{"compound": "Tl2PbTe2", "space_group": "R-3m, no. 166", "method": "r2SCAN+rVV10", "atomic volume [Å³/atom]": 35}
{"compound": "RuGaAl", "space_group": "P4/nmm", "method": "r2SCAN", "magnetic moment [μB per atom]": 0.0}
{"compound": "orthorhombic diantimony triselenide", "method": "r2SCAN+rVV10", "energy to release solid Se [eV per Se atom]": 0.48, "first-stage gravimetric selenium release capacity [%]": 49.3}
{"compound": "RbCrI2F2", "space_group": "P4/mmm", "method": "r2SCAN+rVV10", "atomic volume [Å³/atom]": 25}